crystal  symmetry  case  theory  result
HgAl2O4  Fd-3m  -  r2SCAN  density ρ 6.99 g/cm3; formation energy with respect to competing phases 103 meV atom⁻¹; E_coh 5.09 eV/atom
Cs2LiBi  P63/mmc  temperature: 600, bands: hse06, carriers: holes, doping: 19  AMSET without the carriers' screening of phonons (r²SCAN's bands fitted to HSE06's, with spin-orbit coupling)  Seebeck coefficient calculated with AMSET at 600 K and a hole concentration of 10¹⁹ cm⁻³ 328 μV K⁻¹; AMSET power factor S²σ at optimal hole doping at 600 K 2.5 μW/(cm K²); p-type PF_max (AMSET, best axis, 600 K) 3.1 μW/(cm K²); AMSET peak σS² along the most favorable axis divided by σS² along the least favorable axis at equal p-type doping and 600 K 2.4; dimensionless figure of merit at 600 K, optimized over hole concentration, for an assumed phonon thermal conductivity 0.14
LaAlF6  R-3m  -  r2SCAN  V/N 11.5 Å^3/atom
Cu2Be9SnTe12  P-42m  -  r2SCAN  net spin moment 0.00 μB per atom